Simulation summary

Within DFT-r2SCAN, Sc5Se4S (space group I4/m) is found to have a width of the clear window above the lowest plasmon of 0.00 eV, a width of the hyperbolic range of photon energy of 0.00 eV, a chroma C* of 47, a lightness L* of 69.8, a redness a* of 8 and a yellowness b* of 46.
Within DFT-HSE06, Bi2Te4O11 (space group C2/c) is found to have a static dielectric constant of 29.5.
silver aluminium telluride (space group I-42d) was studied in DFT-r2SCAN, where its lattice thermal conductivity in its best direction at 300 K by the Boltzmann equation in r2SCAN equals 1.65 W/(m K).
Ni3Sb2Te2 (space group Cm) was studied in r²SCAN+rVV10, where its shear modulus equals 45 GPa and its Young's modulus equals 116 GPa.
Within r²SCAN+rVV10, the (011) facet of SnTe3 (space group P21/m) is found to have a work function of 4.88 eV.
SrZnCl4 (space group I41/a) was studied in r²SCAN+rVV10, where its net magnetic moment equals 0.00 μB per atom.
Within r²SCAN+rVV10, TlIn5S8 (space group Cm) is found to have a shear modulus of 19 GPa and a Young's modulus of 50 GPa.
Within DFT-r2SCAN, La2GaN3 (space group C2/c) is found to have a density of 6.92 g/cm³, an energy above competing phases of -26 meV/atom and a cohesive energy of 5.44 eV/atom. As measured, La2GaN3 (phase not stated) has a density of 6.97 g/cm³ (167 K, calculated from X-ray cell).